According to DFT (LDA), the (110) surface of Fe3MnPtNi in P4mm (7.2 Å film) (remark: doubtful: it includes the strain energy of another functional's geometry) has a surface energy of 3.37 J/m2.
At the PET-OMAD-S (machine-learned potential) level, the (100) VCoSi surface in Pnma, no. 62 (11.9 Å thick film) shows a surface energy of 3.46 J/m2.
At the DFT-PBE level, the (001) Al2SiO5 surface in Cmcm, no. 63 (13.6 Å thick film) (remark: doubtful: it includes the strain energy of another functional's geometry) shows a surface energy of 1.42 J/m2.
At the DFT-PBEsol level, the (100) Si5CGe4 surface in Imm2, no. 44 (3.7 Å thick film) shows a surface energy of 0.92 J/m2.
At the rSCAN level, the (100) surface of Ga2AlAs3 in Imm2 (10.1 Å film) (remark: doubtful: it includes the strain energy of another functional's geometry) shows a surface energy of 0.77 J/m2.
At the PBE+D3 level, the (100) GeSiO4 surface in P-42_1m, no. 113 (8.6 Å thick film) (remark: doubtful: it includes the strain energy of another functional's geometry) shows a surface energy of 1.15 J/m2.
At the PET-MAD-S 1.6 (machine-learned potential) level, the (010) Cu2SnS3 surface in Cc, no. 9 (5.7 Å thick film) shows a surface energy of 0.50 J/m2.
According to AM05, the (010) ZnSiPAs surface in Cc, no. 9 (11.6 Å thick film) (remark: doubtful: it includes the strain energy of another functional's geometry) has a surface energy of 0.81 J/m2.